Computed values

r2SCAN+rVV10 predicts that a neutral Cd-on-Sn antisite (site 2 of 3) in CdSn3O4 (P21/m) (32-atom cell) has a computed widest gap in the density of states around E_F of 0.577 eV and a computed gap between the highest occupied and lowest unoccupied levels of 0.577 eV.

r²SCAN predicts that a neutral missing Mo atom (site 2 of 2) in tetragonal Mo4W3 (#139) (periodic cell with 35 atoms) has an average outward relaxation of the first-neighbor shell around the defect of -0.018 angstrom and a maximum change in position of a host atom of 0.028 angstrom.

LDA predicts that monoclinic Mn2CaI6 (#12) has a M_tot per cell of 30 Bohr magnetons and a max. atomic spin moment m_s of 4.455 Bohr magnetons.

HSE06 gives a neutral La-on-Ca antisite in CaMg5La2 (C2/m) (32-atom cell, from the pure elements) (remark: doubtful: it includes the strain energy of another functional's geometry) a formation energy of -0.3 eV.

vdW-DF3-opt1 gives a (110) film of Hf3RhCu2 (about 9 Å thick ({110} on the underlying cubic axes), with Au for the outermost Cu) a density of states within about 0.2 eV of the Fermi energy of 0.894 states/eV per atom.

r2SCAN-L predicts that hexagonal Sn3Pt2 (#194) has a density of states within about 0.4 eV of the Fermi energy of 0.331 states/eV per atom.

r²SCAN gives rhombohedral BiBa2I (11-20) (#166) (12.6 Å thick film) an average nearest-neighbour interatomic distance of 3.476 angstrom, a film thickness measured between the outermost atomic centers of 10.40 angstrom and a shortest interatomic distance of 3.389 angstrom.

PBEsol gives Sc6AlSn (P4/mmm) a density of states within about 0.4 eV of the Fermi energy of 1.414 states/eV per atom.

rev-vdW-DF2 predicts that the (10-10) surface of Pd6Ge2As (P-62m) (17.8 Å film) has a density of states within about 0.2 eV of the Fermi energy of 0.254 states/eV per atom.

PBEsol gives tetragonal SnY5Se4 (100) (#87) (13.7 Å thick film) a work function Φ of 3.0 eV.

r²SCAN gives cubic Cs2SiH6 (110) (#225) (5.9 Å thick film) an E_vac − E_VBM of 4.4 eV.

HSE06 gives a neutral Pd vacancy (next to 2 Cu and 10 Pd) in Pd7Cu (Fm-3m) (32-atom cell, Pd-rich) (remark: doubtful: it includes the strain energy of another functional's geometry) a formation energy of 1.3 eV.

HSE06 gives orthorhombic GaInBP3 (#44) a computed widest gap in the density of states around E_F of 1.123 eV and a computed gap between the highest occupied and lowest unoccupied levels of 1.123 eV.

HSE06 predicts that tetragonal YLaBC2 (100) (#107) (11.2 Å thick film) (remark: doubtful: it includes the strain energy of another functional's geometry) has a surface energy of 1.4 J m⁻².

r²SCAN gives tetragonal BiMnO4 (110) (#141) (7.7 Å thick film) a surface energy of 0.5 J m⁻².

MACE-MPA-0 (machine-learned potential) gives a neutral missing Si atom in a sheet of SiS (48-atom simulation cell, Si-rich chemical potentials) a formation energy of 1.7 eV.

r²SCAN predicts that the (100) surface of Ba4SbBiO (I4mm) (7.8 Å film) has a surface energy of 0.7 J m⁻².

PET-MAD-S 1.6 (machine-learned potential) gives monoclinic Sc3SiSe (#11) a B_0 of 72 GPa.

r²SCAN predicts that trigonal BeSrSbH (11-20) (#156) (4.2 Å thick film) has a conduction band minimum below the vacuum level of 2.7 eV.

PBEsol gives a neutral Pd vacancy in tetragonal PdO (P42/mmc) (32-atom cell, O-rich) a formation energy of -0.2 eV.

r²SCAN predicts that triclinic LuLiSeS (#1) has an average volume per atom of 21 Å^3/atom.

r²SCAN gives tetragonal Ga4Co5Ge (110) (#123) (8.0 Å thick film) (remark: doubtful) a net spin moment of 0.1 μB per atom.

r²SCAN predicts that the (10-10) surface of ScNi3Ga2 (P63/mmc) (10.5 Å film) has a density of states within about 0.2 eV of the Fermi energy of 0.605 states/eV per atom.

r²SCAN predicts that rhombohedral BaBiO3 (R-3) has a computed widest gap in the density of states around E_F of 0.369 eV and a computed gap between the highest occupied and lowest unoccupied levels of 0.369 eV.